DFT results

| compound | space group | functional | modulus of elasticity in shear [GPa] | tensile modulus [GPa] |
|---|---|---|---|---|
| TiMgAc<sub>2</sub>S<sub>6</sub> | P2<sub>1</sub>/c | r²SCAN+rVV10 | 36 | 93 |
| NaGdTi16Ge14O48 | R3 | r²SCAN+U+rVV10 | 31 | 79 |
| HfSc<sub>6</sub>Se<sub>8</sub> | P4<sub>3</sub>32 | r²SCAN | 50 | 124 |
| GdBaO<sub>2</sub>F | Imma | r²SCAN | 42 | 110 |
| Mn<sub>8</sub>LaSr<sub>7</sub>Se<sub>8</sub>O<sub>48</sub> | P1 | r²SCAN+U | 58 | 150 |
| BiCs<sub>3</sub>O<sub>3</sub> | P2<sub>1</sub>3 | r²SCAN | 7 | 19 |
| CoGa4 | R-3m | r²SCAN | 45 | 112 |
| Th<sub>2</sub>Al<sub>16</sub>Cu<sub>12</sub>TlNaO<sub>48</sub> | F23 | r²SCAN | 138 | 346 |